Computed values

* cesium hafnium fluoride Cs2HfF6 in P-3m1, fluorine vacancy (V_{F}): DD-RSH-CAM transition level above valence band (+1/0) 10.20 eV, transition level below conduction band (+1/0) 3.31 eV, transition level above valence band (0/-1) 11.81 eV, transition level below conduction band (0/-1) 1.70 eV